Calculated properties

When an In atom (bonded to 5 O and 1 H; to 6 O without the defect; 1.88 Å from the defect) at an O vacancy holding two H (charge 0; as two H on metals; the missing O was bonded to 1 In and 3 Zn; nearest metals Zn at 1.9 Å, In at 2.0 Å, Zn at 2.1 Å, Zn at 2.9 Å and Zn at 3.1 Å) in low-density a-InGaZnO4 model with ρ = 4.75 g·cm⁻³ is calculated with LAK on r2SCAN geometries (remark: such values missed their lab check, which had only other elements; a learned potential made the glass), the ¹¹⁵In nuclear quadrupole coupling constant (C_Q) is -147 MHz.